Simulation summary

Crystal & Symmetry & System & Method & Direction-averaged hole mass mh (harmonic mean) [m_e] & Energy difference ΔE with respect to the unstrained lattice [meV/atom] & Uniaxial stress (+ tensile, − compressive) [GPa] \\
\hline
rhombohedral PbSnI6 (lead tin iodide) & R3 & uniaxial [11-20] strain of -1.6% & rev-vdW-DF2 & 0.894 & 0.486 & -0.231 \\